Simulation summary

* AgNbTe2 (space group Cm): r2SCAN+rVV10 avg. Im ε_inter for λ from 800 to 2500 nm 10
* ordered Hf0.75Zr0.25Zn (space group P4/mmm): r²SCAN avg. Im ε_inter for λ from 800 to 2500 nm 31
* CoNiPt (space group I4mm): r²SCAN avg. Im ε_inter for λ from 800 to 2500 nm 47
* Zr3Cu4Si4 (space group Immm): r²SCAN avg. Im ε_inter for λ from 800 to 2500 nm 22